Simulation summary

InGaZnO4 (P2/m), Rh on Ga's site, with its cations ordered, net spin 1 μB at charge +1 and 2 μB at charge 0 by HISS => mass-weighted displacement ΔQ between the charge states (+1/0) 2.81 amu^½ Å, largest displacement of an atom between the charge states (+1/0) 0.28 Å
intermediate in the aqueous cleavage of the Si-Cl bond of SiCl(OH)2-Cl by water (helped by HF), 3 further explicit waters, etchant at 1 mol/L, associative path; at this point: adduct by ωB97M-V/SMD//B3LYP-D4 => Si-Cl Wiberg bond order (bond to the leaving group) 0.58, intrinsic atomic orbital charge on the central Si 1.62 e, intrinsic atomic orbital charge on the leaving Cl -0.55 e
otherwise Cl-covered Si(001)-2×1, reaction SiH2Br2(g) → SiH2Br* + Br* (dissociative adsorption) at the two atoms of one dimer (bare Si and bare Si), 2.36 nm² cell by HSE06-D3(BJ)//r2SCAN+rVV10 with a ωB97M-V cluster correction (remark: not checked against measurements) => adsorption energy before reaction (negative if bound) -0.92 eV, reaction energy (from the separated reactants to the product) -2.51 eV
F-43m InAs host with tin incorporated at 3.7% of the indium lattice positions (6.6×10²⁰ cm⁻³), periodic array of neutral dopants, at the undoped r2SCAN+rVV10 lattice, no spin-orbit coupling by TASK on r2SCAN geometries (remark: not checked against measurements) => Fermi level above the conduction band edge (undoped host with as many electrons in rigid bands) 1.285 eV, density of states at the Fermi level (undoped host with as many electrons in rigid bands) 3.5e+21 per eV per cm³
electron-attachment-induced cleavage of vapor-phase SiHF into neutral SiH and the atomic fluorine anion by r2SCAN-D4//ωB97X-D3(BJ) (remark: not checked against measurements) => thermochemical threshold energy at 0 K 2.76 eV
clean C54-TiSi2(001), surface Ti atom (bonded to 8 Si, and to Cl and Ta of the adsorbate; level with the adsorbate-free surface's top heavy atom; one of 2 alike) beside intact adsorbed TaCl5, coverage 0.64 per nm² by RPBE ΔSCF on r2SCAN+rVV10 geometries (remark: its lab check passed, but had no case like this; the thin slab distorts; the surface is metastable, as it has a lower form; at best metastable, as a reacted form is lower) => core-level Ti 2p3/2 binding-energy shift (relative to the substrate's own line) 0.56 eV
In-Ga-Zn oxide (amorphous, 3:1:2 metal atomic ratio), O atom (bonded to 2 In and 2 Zn at 1.96 to 2.14 Å), defect-free, quenched sample 5 by LAK on r2SCAN geometries (remark: such values missed their lab check; a learned potential made the glass) => quadrupole coupling C_Q of ¹⁷O -2.13 MHz
non-crystalline SiO2 with 4.1 surface OH groups per square nanometer, inhibitor layer of pivalic acid (bound by tBuCOOH + OH* → C5H9O2* + H2O), 1.45 nm² cell, 0.7 molecules per nm² by r2SCAN+rVV10 (remark: one patch of a glass that a learned potential made; the slab has a lower form) => highest occupied level of the slab (relative to vacuum) -7.57 eV, lowest unoccupied level of the slab (relative to vacuum) -1.85 eV